Computed values

At the r2SCAN meta-GGA level, the (20-1) surface of MgBe2H6 (C2/c) shows a surface energy of 0.40 J/m2.